DFT results

| formula | space group | case | method | remark | result |
|---|---|---|---|---|---|
| RuPt$_{2}$Ag | P4/mmm, no. 123 | - | LAK | - | DOS within ~0.2 eV of E$_{F}$ 0.998 states/eV per atom; Fermi velocity averaged over the Fermi surface 3.706 10⁵ m/s |
| Cu2In | C2/c | +2.4% biaxial strain in the (010) plane | r2SCAN meta-GGA | - | DOS within ~0.2 eV of E$_{F}$ 0.270 states/eV per atom; strain energy 7.684 meV per atom; avg. in-plane stress (+ = tension) 3.181 GPa |
| orthorhombic Cu2GeSe3 | Imm2 | - | r²SCAN+SOC | - | DOS within ~0.2 eV of E$_{F}$ 0.126 states/eV per atom |
| RhPt$_{2}$Sn | P4/mmm, no. 123 | uniaxial strain ∥ [110]: +2.4%, transverse dimensions constant | HSE06 hybrid DFT | - | DOS within ~0.2 eV of E$_{F}$ 0.507 states/eV per atom; Fermi velocity averaged over the Fermi surface 3.439 10⁵ m/s; strain energy 9.372 meV per atom; σ$_{uniaxial}$ (tensile > 0) 7.710 GPa |
| Sc$_{2}$TiPd$_{3}$ | Cmmm, no. 65 | - | rev-vdW-DF2 | - | DOS within ~0.2 eV of E$_{F}$ 0.867 states/eV per atom |
| CaIr$_{2}$SiSn | I4mm, no. 107 | - | LAK | - | DOS within ~0.2 eV of E$_{F}$ 0.268 states/eV per atom |
| TaRu3Si2 | P4/mmm | - | HSE06 hybrid DFT | - | DOS within ~0.2 eV of E$_{F}$ 0.407 states/eV per atom |
| BaLa$_{2}$Ru | R3m, no. 160 | - | rev-vdW-DF2 | - | DOS within ~0.2 eV of E$_{F}$ 0.790 states/eV per atom; Fermi velocity averaged over the Fermi surface 2.539 10⁵ m/s |
| NiCu$_{2}$Sn$_{2}$ | P-6m2, no. 187 | - | SOGGA | - | DOS within ~0.2 eV of E$_{F}$ 0.245 states/eV per atom |
| Hf2RuZn | P4/mmm | - | vdW-DF3-opt1 | - | DOS within ~0.2 eV of E$_{F}$ 0.402 states/eV per atom; Fermi velocity averaged over the Fermi surface 3.490 10⁵ m/s |
| γ''-NbNi$_{3}$ | I4/mmm, no. 139 | uniaxial strain ∥ [001]: +2%, transverse dimensions constant | MS-PBEl | - | DOS within ~0.2 eV of E$_{F}$ 0.424 states/eV per atom; Fermi velocity averaged over the Fermi surface 4.027 10⁵ m/s; strain energy 5.007 meV per atom; σ$_{uniaxial}$ (tensile > 0) 6.653 GPa |
| NdNi4In | #216 | - | DFT (PBEsol) | doubtful | DOS within ~0.2 eV of E$_{F}$ 1.858 states/eV per atom; spin polarisation near the Fermi level 72.18 % |
| Nb$_{3}$Ru | P4/mmm, no. 123 | - | TPSS | - | DOS within ~0.2 eV of E$_{F}$ 0.672 states/eV per atom; Fermi velocity averaged over the Fermi surface 4.499 10⁵ m/s |
| WRu4Al3 | I4/mmm | -0.75% uniaxial strain along [100] | MS-PBEl | - | DOS within ~0.2 eV of E$_{F}$ 0.304 states/eV per atom |
| NbMoSi$_{4}$ | C2/m, no. 12 | P = 1.5 GPa | HSE06 hybrid DFT | - | DOS within ~0.2 eV of E$_{F}$ 0.224 states/eV per atom |
| MgPd$_{5}$ | Cmmm, no. 65 | biaxial ε$_{∥}$ = +1.2%, (001) plane | HISS | - | DOS within ~0.2 eV of E$_{F}$ 0.533 states/eV per atom; strain energy 1.355 meV per atom; avg. in-plane stress (+ = tension) 0.961 GPa |